4H-SiC(0001), with one OH on each top Si atom, surface O atom (bonded to Si, and to Mo of the adsorbate; level with the adsorbate-free surface's top heavy atom) beside the adsorbed product of the step O-H* + MoO2Cl2 → O-MoO2Cl* + HCl, coverage 1.02 per nm²; r²SCAN ΔSCF on r²SCAN+rVV10 geometries (remark: its lab check passed, but had no case like this; an idealized termination; the product may have lower forms); core-level O 1s binding energy (from the vacuum level of the adsorbate-free surface, calibrated to one measured line) 535.59 eV
non-crystalline InGaZnO₄ formed by cooling at 3 kelvin per picosecond, In atom (bonded to 6 O at 2.10 to 2.51 Å), defect-free, melt-quenched sample 3; r2SCAN (remark: such values missed their lab check, which had only other elements; a learned potential made the glass); quadrupole coupling C_Q of ¹¹⁵In -258 MHz; field-gradient asymmetry η 0.55
defect complex of an oxygen vacancy and an added nitrogen atom near the a-Al₂O₃/a-InGaZnO₄ heterointerface, 0.2 Å deep in a-InGaZnO₄, measured from interface 1; HSE06 (remark: one site in one model); net spin moment (charge state +3) 2 μB; length of the N atom's shortest bond, to O (charge state +3) 1.222 Å; intrinsic atomic orbital (IAO) charge of the N atom (charge state +3) -0.27 e; largest Hirshfeld spin of one atom, on N (charge state +3) 0.85 μB
BHN(C(CH₃)(NCH₃))(CH₃)* + H* formation from BH₂N(C(CH₃)(NCH₃))(CH₃)* on a (101̄5)-oriented Ru surface; harmonic transition-state theory on r²SCAN+rVV10//rev-vdW-DF2 (remark: the same calculation in rev-vdW-DF2 missed its lab check on barriers); log10 of the forward rate constant in s⁻¹ (200 °C) 12.3; log10 of the forward rate constant in s⁻¹ (300 °C) 12.5; log10 of the forward rate constant in s⁻¹ (400 °C) 12.6; log10 of the reaction probability per collision from the gas (300 °C) 0.0
SiI₃OC(CH₃)(CHC(CH₃)(O))_ad → acac_ad + SiI₃_ad on CoSi₂(111) (Si termination), acac: acetylacetonate; harmonic transition-state theory on r²SCAN+rVV10//rev-vdW-DF2 (remark: the same calculation in rev-vdW-DF2 missed its lab check on barriers; a lower, chelated state may have been missed; only an estimate, as no saddle converged); log10 of the forward rate constant in s⁻¹ (200 °C) 6.0; log10 of the forward rate constant in s⁻¹ (300 °C) 7.4; log10 of the forward rate constant in s⁻¹ (400 °C) 8.4
the gas-phase dissociative ionization e⁻ + WOS → WO + S⁺ + 2 e⁻; PBE0-D3(BJ)//ωB97X-D3(BJ) (remark: not checked against measurements; a ground state's spin is unsure); thermochemical threshold energy at 0 K 15.35 eV
surface reaction AlCl(ads) → Al(ads) + Cl(ads) on Mo(111); RPBE//rev-vdW-DF2 (remark: this method puts whole depositions too far uphill); reaction energy (each species adsorbed separately) -0.25 eV
oxygen vacancy with 2 incorporated fluorine atoms near the interface of amorphous Al₂O₃ on amorphous InGaZn₄O₇, 0.7 Å deep in a-Al₂O₃, measured from interface 1; HSE06 (remark: one site in one model); net spin moment (charge state 0) 0.00 μB
AlN(101̄0) fully covered with Al–NH₂ and N–H groups (one adsorbate per top-layer Al or N), band of the Al-N stretch of NH2 bonded to Al (mixed with the motion of the slab's own bonds; 2 modes per cell) at the reacting site before the step N-H* + HfCl4 → N-HfCl3* + HCl, 0.9 nm² surface cell; rev-vdW-DF2; mean length of the stretching bonds 1.844 Å
non-crystalline HfO₂ with 6.7 surface OH groups per square nanometer, reaction O-H* + Hf(NMe2)4 → O-Hf(NMe2)3* + HNMe2 (Hf(NMe2)4 = tetrakis(dimethylamido)hafnium) at a full inhibitor layer of 2,2,6,6-tetramethyl-3,5-heptanedione (enol) (bound by Hthd + OH* → C11H19O2* + H2O; 1.7 per nm²), surface cell area 1.19 nm²; r²SCAN+rVV10 (remark: not checked against measurements; a surface atom is drawn up, over an unknown barrier; one patch of a glass that a learned potential made); reaction energy (from the separated reactants to the adsorbed products) 0.43 eV; reaction energy (from the separated reactants to the separated products) 0.31 eV
La,F-codoped t-Hf₀.₅Zr₀.₅O₂ (P42/nmc) with 12.5% La on the cation sublattice and 6.25% F on the anion sublattice, fully relaxed, single Hf₁₄Zr₁₄La₄O₆₀F₄ SQS; r²SCAN+rVV10 (remark: the tetragonal cell is distorted, and is tetragonal only on average); volume per cation site 35.18 Å³
(100)-oriented Si₀.₅Ge₀.₅ with a bare surface (tilted dimers, p(2×2) superstructure), C atom (bonded to 2 O and C) of intact adsorbed acetic acid, surface coverage 0.82 nm⁻²; r²SCAN on r²SCAN+rVV10 geometries (remark: one random arrangement of the alloy; less sure, as electrons probably drifted into a level that the hole pulls down); Bader charge of C (with the core hole, counting its charge) 0.35 e; adsorbate's gain of Bader electrons with the core hole (which overstates the charge transfer) 0.82
cubic elemental silicon in Fd3̄m, #227, chlorine interstitial at the 90° Shockley partial, Burgers vector 1/6⟨112⟩, line along ⟨110⟩, glide plane (111), core structure: glide set, with the double-period reconstruction, one defect per 15.4 Å of line; dielectric-dependent r²SCAN hybrid on r²SCAN geometries (remark: the same calculation in r2SCAN missed its lab check); binding energy to the dislocation (positive if they attract, charge +1) 1.81 eV
dissociative electron capture by gaseous In(OAc)₃ to form the In(OAc)₂⁻ anion and neutral OAc; B2GP-PLYP-D3(BJ)//ωB97X-D3(BJ) (remark: not checked against measurements); thermochemical threshold energy at 0 K 1.45 eV
scandium-doped wurtzite GaN (16.7% of cation sites), (0001) film, -1% biaxial strain, Ga₄₀Sc₈N₄₈ SQS cell, homogeneous polarization switching via the h-BN-like structure; HSE06 on r²SCAN+rVV10 geometries (remark: not checked against measurements); switching barrier 507.4 meV per formula unit
an O vacancy in a stack of monoclinic HfO2(010) between Pt(111) electrodes, 9.7 Å from the electrode's outer plane at interface 2, in the monoclinic HfO2, at a site bonded to 3 Hf, 9.4×10¹³ per cm²; LAK (remark: one site in one model; includes a wider rearrangement of the stack; a lone defect's would differ; includes a false magnetism of the electrode; far spins add noise; not checked against measurements); formation energy at the electrode's Fermi level (against O2 molecules) 5.42 eV; scavenging energy to move this site's O into the electrode (negative if favourable) (between the electrode's inner atoms) 6.69 eV; energy to move this site's O to the nearer interface (negative if favourable) 2.94 eV
amorphous In-Ga-Zn oxide (In:Ga:Zn = 5:1:3), O atom (bonded to 2 In, 1 Ga and 1 Zn; 3.53 Å from the defect) at an O vacancy (charge +2; the missing O was bonded to 4 In; nearest metals In at 2.1 Å, In at 2.4 Å, In at 2.5 Å, In at 2.6 Å and Zn at 3.7 Å); LAK on r²SCAN geometries (remark: such values missed their lab check; a learned potential made the glass); quadrupole coupling C_Q of ¹⁷O 2.23 MHz
a Ge dangling bond (backed by three Ge) near the interface of Al2O3 on Ge(001), 0.5 Å into the Ge from interface 2, the lower (001) face of Ge against Al2O3, Fermi level at the VBM of Ge, against H2 molecules; HSE06 (remark: one site in one model; not checked against measurements); formation energy from the H-passivated site (charge +1) 1.04 eV; formation energy from the H-passivated site (charge 0) 0.71 eV; formation energy from the H-passivated site (charge -1) 0.79 eV
CH₂CH* dissociation into CH₂* and CH* on Cu(111); rev-vdW-DF2 (remark: not checked against measurements); reaction energy (each species adsorbed separately) 1.44 eV
gas-phase dissociative ionization e⁻ + FeCpH → FeH⁺ + Cp + 2 e⁻; r²SCAN-D4//ωB97X-D3(BJ) (remark: not checked against measurements); thermochemical threshold energy at 0 K 11.36 eV
Si(nPr)(OMe)3 adsorbed on α-cristobalite SiO2(101) with 4.9 single silanols per nm², non-dissociative adsorption, θ = 0.61 nm⁻²; rev-vdW-DF2//r²SCAN+rVV10 (remark: the same calculation in r2SCAN+rVV10 missed its lab check); adsorption energy (negative if bound) -1.00 eV
gas-phase reaction ZnCl(SMe) → ZnCl + SMe; a collision-limit estimate on ωB97M-V//PBE0-D3(BJ) (remark: not checked against measurements); log10 of an upper bound on the high-pressure rate constant in s⁻¹ (200 °C) -17.5; log10 of an upper bound on the high-pressure rate constant in s⁻¹ (300 °C) -11.4; log10 of an upper bound on the high-pressure rate constant in s⁻¹ (400 °C) -7.1
β-gallia, arsenic-on-oxygen substitution, threefold-coordinated O site with two tetrahedral Ga neighbors, -1 charge state, As displaced off-site, free-carrier scattering neglected, directionally averaged; HSE06 (partly with r²SCAN force constants) + T-matrix and Boltzmann transport (remark: the same calculation in r2SCAN missed its lab check on dopants that give free carriers; the defect's scattering is probably a little low); threshold defect concentration (lowering the lattice thermal conductivity at 300 K by 10%) 2.9e+19 cm⁻³; threshold defect concentration (lowering the lattice thermal conductivity at 300 K by 50%) 4.8e+20 cm⁻³
the reaction 1/2 AlH3(N(CH3)3)(g) + 1/2 [IrCl3]2(g) → Ir(s) + 1/2 AlCl3(g) + 1/2 N(CH3)3(g) + 3/2 HCl(g); ωB97M-V with measured sublimation enthalpies (remark: this method missed its lab check); reaction enthalpy at 298 K -3.99 eV